Calculations on GaN5O14 (I-4) with HSE06+D3 yield a magnetization M of 0.00 Bohr magnetons per atom.

Calculations on Mg3HgS4 (P-43m) with PBE0 yield an E_form of -1.25 eV per atom.

With r2SCAN+U, we obtain for FeMn2SbO6 (P21/c) a bulk modulus B of 186 GPa.

In experiments on SiC (phase not stated), the electronic permittivity is 6.52 (300 K). Calculations on 10H-carborundum (P3m1) with HSE06 yield an ε_inf of 6.45, a lowest zone-center optical phonon frequency of 94 1/cm and a highest Γ-point phonon frequency including LO–TO splitting of 995 1/cm.